Calculated properties

compound, theory, remark, cross-plane DC dielectric constant of the film
SiO2(001) (I-42d) (distorted by relaxation) on a HfN(100) (Fm-3m) substrate, r²SCAN+rVV10, this method missed its lab check, 4.13
P4/nmm LaOBr(001) on P42/mnm IrO2(110), r²SCAN+rVV10, this method missed its lab check, 11.1
CaZrO3(100) (Pnma) on a 1L-WS2 substrate, r²SCAN+rVV10, this method missed its lab check, 27.8
LaOF(001) (P4/nmm) on a Ti(10-10) (P63/mmc) substrate, r²SCAN+rVV10, this method missed its lab check, 10.7
LaScO3(100) (Pnma) on a W(110) (Im-3m) substrate, r²SCAN+rVV10, this method missed its lab check, 28.0
MgO(100) (Fm-3m) on a TiN(100) (Fm-3m) substrate, r²SCAN+rVV10, this method missed its lab check, 9.83
SrHfO3(010) (Pnma) on a Pt(100) (Fm-3m) substrate, r²SCAN+rVV10, this method missed its lab check, 28.6
HfO2(100) (Pca21) on a NiSi(001) (Pnma) substrate, r²SCAN+rVV10, this method missed its lab check, 18.5